Calculated properties

DD-RSH-CAM run on β-Si3N4 [P63/m], C on N's site, on the 2c site with 3 Si neighbours at a mean 1.73 Å finished: C–N nearest-neighbour bond length for charge +1 = 1.67 Å, displacement of C from the lattice site in charge state +1 = 0.63 Å, C–Si nearest-neighbour bond length for charge 0 = 1.82 Å, displacement of C from the lattice site in charge state 0 = 0.00 Å, C–Si nearest-neighbour bond length for charge -1 = 1.74 Å, displacement of C from the lattice site in charge state -1 = 0.00 Å
HSE06-D3(BJ)//r2SCAN+rVV10 run on fluorinated α-Al₂O₃ (0001) surface with an F coverage of 15.3 nm⁻², reaction Al* + F* + CH3COOH(g) → Al(CH3COO)* + HF(g) at a top Al atom (originally bonded to 3 O and 3 F), lateral cell area of 1.37 nm² (remark: not checked against measurements) finished: ligand uptake energy (negative = exothermic) = 0.60 eV
ωB97M-V//ωB97X-D3(BJ) run on protolytic ligand substitution of RhCl(CO)₂(g) with CH₃CH(CH₃)OH(g) that produces Rh(CH₃CH(CH₃)O)(CO)₂(g) and releases HCl(g) (remark: this method missed its lab check on activation energies; the saddle lies below the separated products) finished: enthalpy of activation at 298 K (singlet pathway, from separated reactants) = 20.8 kJ/mol
r2SCAN+rVV10 run on K on free-standing graphene with an O_4 divacancy (O substituting rim carbons), in its adsorbed configuration finished: q_Bader(K) = 0.92 e, minimum K–O distance = 2.63 Å